Calculated properties

Compound & System & Theory & Remark & Substrate workfunction (WF) before SAM deposition [eV] \\
\hline
bare Cu(100) & ordered monolayer of the amine C4H11N (R-NH2 → RNH2*, R = butyl), 4.51 molecules per nm², 2 per cell & r2SCAN+rVV10 on rev-vdW-DF2 geometries & not checked against measurements & 4.65 \\